1. Ba₄In₂Te₂Se₅ (P4/mbm): r²SCAN+rVV10 formation energy -1.73 eV/atom